With r2SCAN, we obtain for NbRu4Ge3 (niobium ruthenium germanide) in Pmmm a ΔEf of -0.25 eV atom⁻¹.
With r2SCAN, we obtain for Cu2Ge2SSe3 in Cmmm a ΔEf of -0.10 eV atom⁻¹.
Calculations on NbW2CrN2 in P4mm with RPA@r²SCAN yield a ΔEf of -0.46 eV atom⁻¹.
Calculations on ThCr2Si2-type NpCo2Si2 with rMS-RPBEl (remark: not the ground state) yield a ΔEf of -0.40 eV atom⁻¹.
With HSE06, we obtain for ZnSiO3 in R3c a ΔEf of -2.18 eV atom⁻¹. In the lab, ZnSiO3 (phase not stated) shows a formation enthalpy of -294.6 kcal/mol (298 K).
Calculations on FeGaSn intermetallic in Pmmm with rMS-RPBEl (remark: not the ground state; doubtful: it includes the strain energy of another functional's geometry) yield a ΔEf of 0.10 eV atom⁻¹.
With PBEsol, we obtain for CoNiSi (cobalt nickel silicide) in P6_3/mmc a ΔEf of -0.53 eV atom⁻¹.
Calculations on KOsAlH6 (potassium osmium aluminum hydride) in P312 with MACE-MPA-0 (machine-learned potential) yield a ΔEf of -0.28 eV atom⁻¹.
Calculations on Pt2Au3 intermetallic in I4/mmm with HSE06 yield a ΔEf of 0.03 eV atom⁻¹.
With PBEsol, we obtain for Ge4SnSTe2Se2 in C2/m a ΔEf of -0.18 eV atom⁻¹.
With MACE-MPA-0 (machine-learned potential), we obtain for RuW3Ni2Ag2Al8 in Fmmm a ΔEf of -0.17 eV atom⁻¹.
Calculations on HfPdAu in I4mm with r²SCAN+rVV10 yield a ΔEf of -0.82 eV atom⁻¹.
With r²SCAN+SOC, we obtain for AuAlSe2 in R-3m a ΔEf of -0.61 eV atom⁻¹.
With r2SCAN, we obtain for Pb4N2Se in Cmcm a ΔEf of 0.24 eV atom⁻¹.
With r2SCAN, we obtain for Sb2Au2Sn in P3m1 a ΔEf of 0.05 eV atom⁻¹.
Calculations on NbHfB2 (niobium hafnium boride) in Amm2 with RPA@r²SCAN yield a ΔEf of -0.79 eV atom⁻¹.